DFT results

SnTiTe4 (I-4, #82) by GGA-PBEsol => second-order elastic constant C44 9.76 GPa, isotropic Poisson ratio (VRH) 0.316, speed of sound (longitudinal, polycrystalline) 2.160 km/s, transverse sound velocity vt of the polycrystalline aggregate 1.121 km/s, Debye temperature from elastic constants 115.5 K
Zn2AuTa3 (P4/mmm, #123) by PET-OMat-S (machine-learned potential) => second-order elastic constant C44 112.2 GPa, isotropic Poisson ratio (VRH) 0.320, speed of sound (longitudinal, polycrystalline) 4.152 km/s, transverse sound velocity vt of the polycrystalline aggregate 2.136 km/s, Debye temperature from elastic constants 279.3 K
La2NCl (R-3m, #166) by MACE-MPA-0 (machine-learned potential) => second-order elastic constant C44 32.90 GPa, isotropic Poisson ratio (VRH) 0.284, speed of sound (longitudinal, polycrystalline) 4.117 km/s, transverse sound velocity vt of the polycrystalline aggregate 2.259 km/s, Debye temperature from elastic constants 267.8 K
SnPtBaGe2 (I4mm, #107) by MACE-MPA-0 (machine-learned potential) => second-order elastic constant C44 28.49 GPa, isotropic Poisson ratio (VRH) 0.314, speed of sound (longitudinal, polycrystalline) 3.599 km/s, transverse sound velocity vt of the polycrystalline aggregate 1.873 km/s, Debye temperature from elastic constants 216.0 K